Q: What does r2SCAN molecular dynamics give for the recoil ejection of TiO2 from the surface of initially bare TiN(100), then modified (added O: 5.6 per nm²) (kick along the outward normal to the group TiO2 as a whole with ligands that it shared with its neighbours, which has 2 Ti-N and 2 O-Ti bonds to the surface and whose Ti lies 1.04 Å below the highest atom, 0.71 nm² cell at 0 K, one trajectory after a recoil of 16.89 eV)?
A: The magnetic moment enclosed by the atom-centred spheres of the TiO2 at a simulation time of 8.41 fs is 0.00 Bohr magnetons, the magnetic moment enclosed by the atom-centred spheres of the TiO2 at a simulation time of 17.26 fs is 0.00 Bohr magnetons, the magnetic moment enclosed by the atom-centred spheres of the TiO2 at a simulation time of 28.59 fs is 0.00 Bohr magnetons, the magnetic moment enclosed by the atom-centred spheres of the TiO2 at a simulation time of 40.54 fs is 0.00 Bohr magnetons, the magnetic moment enclosed by the atom-centred spheres of the TiO2 at a simulation time of 56.41 fs is 0.53 Bohr magnetons and the magnetic moment enclosed by the atom-centred spheres of the TiO2 at a simulation time of 73.26 fs is 0.58 Bohr magnetons.